* bare Ir(111), Si atom (bonded to 2 F, and to 2 Ir of the surface) of intact adsorbed SiF2, coverage 0.98 per nm²: r²SCAN+rVV10 interatomic distance between bonded Si and F atoms 1.59 Å, adsorbate–surface Si–Ir bond length 2.33 Å, vertical offset Δz from the highest non-H atom of the pre-adsorption surface 2.0 Å